First-principles data

| crystal | space group | system | method | calculated energy gap [eV] |
|---|---|---|---|---|
| double perovskite La2MgGeO6 | - | uniaxial strain ε = +3% along [11-20] | DFT (r2SCAN) | 4.68 |
| AlBN2 | Cm, no. 8 | -0.5% (100) biaxial strain | AK13 | 4.05 |